Within DFT (PBEsol), the ordered ZrSb0.5P0.5 (11-20) surface (No. 194) (t_film = 9.5 Å) is found to have a workfunction of 4.02 eV.

intermetallic MoNi2 (No. 191) was studied in DFT (PBEsol), where its DOS near EF (about ±0.2 eV) equals 0.861 states/eV per atom, its average Fermi velocity equals 4.054 10⁵ m/s, its Hill shear modulus equals 108.7 GPa, its aggregate Young's modulus Y (VRH) equals 286.6 GPa, its C11 equals 445.5 GPa and its C12 equals 209.8 GPa.

the intermetallic SrCa4Ag2 (100) surface (No. 11) (t_film = 7.7 Å) was studied in DFT-LDA (remark: doubtful: it includes the strain energy of another functional's geometry), where its γ_surf equals 0.66 J/m^2.

Within HSE06 hybrid DFT, ordered Mg0.75Zn0.25SiN2 (No. 5) is found to have a ZnSiN2–MgSiN2 mixing energy (I-42d endmembers as reference) of -1.848 meV per atom.

Within r2SCAN meta-GGA, C at the N position (CN) in a sheet of HfNAt (1 out of 8) is found to have a lattice parameter along the a axis of 3.702 Å, a unit cell dimension b of 4.172 Å, a vertical distance between the top and bottom atoms of 6.521 Å, an average bond length at the dopant site (4 nearest neighbors) of 2.137 Å and a per-atom area change ΔA/A0 of -0.297 %.

the intermetallic Ag2CuIn4 (001) surface (No. 12) (t_film = 10.8 Å) was studied in DFT (PBEsol), where its workfunction equals 4.05 eV.

Within DFT (PBEsol), a neutral Cd monovacancy (VCd) (site 2 of 4) in ordered CdS0.75Se0.25 (No. 156) (32-site supercell, all Δμ = 0 relative to the elemental phases) is found to have a formation enthalpy of 3.31 eV.

Within HISS, a (10-10)-oriented surface of hafnium platinum selenide Hf6PtSe2 (No. 189) (t_film = 12.8 Å) (remark: doubtful: it includes the strain energy of another functional's geometry) is found to have a γ_surf of 1.21 J/m^2.

Within vdW-DF-cx, ordered PtTe0.125Se0.875 (No. 160) is found to have a DOS near EF (about ±0.4 eV) of 0.498 states/eV per atom.

Within HSE06 hybrid DFT, intermetallic Co2Pt4Ni3 (No. 12) is found to have a net spin moment of 0.99 μ_B/atom.

Within PET-OMAD-S (machine-learned potential), Zr at the Sc position (ZrSc) in intermetallic LaScAl4 (No. 216) (1 out of 4) is found to have a substitution energy of 0.06 eV.

the rubidium silver chromium chloride Rb2AgCrCl6 (No. 148) was studied in r²SCANh, where its computed maximum gap around the Fermi energy equals 2.522 eV, its computed HOMO-LUMO energy gap ΔEHL equals 2.522 eV and its largest local spin magnetic moment μ_spin equals 2.876 μ_B.

Within N12-SX, a (110)-oriented surface of rubidium lithium oxide RbLiO (No. 62) (t_film = 9.2 Å) is found to have a VBM depth below vacuum of 2.65 eV.

Within DFT (PBEsol), a neutral native P interstitial (P_i) in ordered Ga0.75Al0.25P0.75Sb0.25 (No. 25) (32-site supercell, all Δμ = 0 relative to the elemental phases) is found to have a formation enthalpy of 2.71 eV.

intermetallic Pt2AuCu2Pd3 (No. 12) was studied in DFT (PBEsol), where its DOS near EF (about ±0.4 eV) equals 0.936 states/eV per atom.

CsRbInBiI6 (No. 146) was studied in MACE-MPA-0 (machine-learned potential), where its Debye temperature from elastic constants equals 92.15 K.

Within vdW-DF-cx, the manganese antimonide MnSb2 (No. 205) is found to have a net spin moment of 1.02 μ_B/atom.

Within PET-OMAD-S (machine-learned potential), La6SbBiAs4 (No. 5) is found to have a V/N of 30.9 Å^3/atom.

The (110) surface of MgScHfFe (P4mm) (6.5 Å film) was studied in WC (remark: doubtful: it includes the strain energy of another functional's geometry), where its γ_surf equals 1.57 J/m^2.

ordered Hf0.6Ti0.4N (No. 139) was studied in mBEEF, where its DOS near EF (about ±0.2 eV) equals 0.393 states/eV per atom.

Within SevenNet-l3i5 (machine-learned potential), Ag at the Rh position (AgRh) in intermetallic ScHfRhZn (No. 216) (1 out of 8) is found to have a substitution energy of 1.75 eV.

A neutral Ga monovacancy (VGa) (5-fold site) in intermetallic BaAu2Ga2 (No. 129) (40-site supercell, all Δμ = 0 relative to the elemental phases) was studied in r2SCAN meta-GGA, where its formation enthalpy equals 0.84 eV.

Within Hartree-Fock, O at the F position (OF) in Rb2OsF2Br4 (No. 12) (1 out of 8) is found to have a total magnetization of the cell of 7 μ_B and a largest local spin magnetic moment μ_spin of 1.391 μ_B.

A (0001) film of cobalt selenide Co2Se3 (~10 Å thick, outermost Co replaced by Cr) was studied in r2SCAN meta-GGA (remark: doubtful: the cells may differ in a second way, such as a distortion that only some of them made, so their differences needn't come from the stated change), where its DOS near EF (about ±0.2 eV) equals 0.340 states/eV per atom.

Within DFT-LDA, a neutral Si monovacancy (VSi) (site 4 of 6) in SnSi3C (No. 8) (periodic cell with 30 atoms) (remark: doubtful: this method may have relaxed the cell to another structure than the given one) is found to have a DOS near EF (about ±0.4 eV) of 0.144 states/eV per atom.

Within r2SCAN meta-GGA, Sc at the Sn position (ScSn) (10-fold site) in intermetallic Pt2Sn3 (No. 194) (Sc doping level: 4.17%) is found to have a DOS near EF (about ±0.4 eV) of 0.308 states/eV per atom.

the zirconium niobium aluminum carbide ZrNbAlC (No. 187) was studied in r²SCAN+rVV10, where its E_form equals -0.70 eV atom⁻¹.

the silver indium hafnium sulfide AgInHfS3 (No. 63) was studied in r2SCAN meta-GGA (remark: doubtful), where its hole eff. mass (directional harmonic avg.) equals 0.422 mₑ.

Within HSE06 hybrid DFT, the (010) surface of Ga2AlAsTe3 (Cm) (8.2 Å film) is found to have a VBM depth below vacuum of 5.76 eV.

BaAgCuSeS (C2/m) was studied in r2SCAN meta-GGA (remark: doubtful), where its electron effective mass m* equals 0.51 mₑ.

Si at the Ga position (SiGa) (site 5 of 6) in ordered In0.25Ga0.75P0.875As0.125 (No. 160) (1 out of 18) was studied in HSE06 hybrid DFT (remark: doubtful), where its computed maximum gap around the Fermi energy equals 1.197 eV.

Within r2SCAN meta-GGA, Ir at the Ti position (IrTi) in columbite TiO2 (1 out of 8) is found to have a total magnetization of the cell of 1 μ_B and a largest local spin magnetic moment μ_spin of 0.629 μ_B.